formula, symmetry, case, theory, remark, result
cubic trimagnesium diarsenide, Ia-3, hole self-trapping, r2SCAN, no self-trapped carrier was found, trapping energy 0.00 eV
tetragonal Ca2ThSi8O20, I422, hole self-trapping, r2SCAN, -, trapping energy 1.07 eV; level above valence band 2.55 eV; distortion energy 1.48 eV; hopping barrier 0.51 eV
β-bismuth orthoniobate, -, self-trapped electron polaron, r2SCAN, -, trapping energy 0.24 eV; level below conduction band 0.79 eV; distortion energy 0.55 eV
Sr2ScSbO6, P21/c, self-trapped hole, r2SCAN, -, trapping energy 0.47 eV; level above valence band 1.43 eV; distortion energy 0.96 eV